an O vacancy in amorphous InGaZnO4 of low density (5.53 g/cm³), 168-atom sample no. 1, Fermi level at the conduction band minimum, against ½O2 by HSE06 (relaxed in HSE06) (remark: a learned potential made the glass; not checked against measurements) -> E_form,min + E_mig (long-range), charge +2 4.02 eV
oxygen vacancy (V_O) in amorphous indium gallium zinc oxide with In:Ga:Zn = 1:3:2, model 4 (168 atoms/cell), Fermi level at E_C, reservoir ½O₂ by r²SCAN (remark: a learned potential made the glass; not checked against measurements; corrected for the glass's own relaxation) -> E_form,min + E_mig (long-range), charge +2 3.81 eV
hydrogen interstitial defect in a-Ga-Zn-O, Ga/Zn = 2/1, model 6 (168 atoms/cell), Fermi level at E_C, reservoir ½H₂ by HSE06 (relaxed in HSE06) (remark: a learned potential made the glass; the activation energy is too high, to judge by measurements; the highest saddle's energy is only estimated) -> E_form,min + E_mig (long-range), charge +1 1.18 eV
oxygen vacancy in amorphous mixed In–Ga oxide, metal ratio In:Ga = 1:1, sample-averaged, Fermi level at the conduction band minimum (n-type limit), ½O₂ reference by HSE06 (remark: a learned potential made the glass; not checked against measurements) -> E_form,min + E_mig (long-range), charge +2 3.36 eV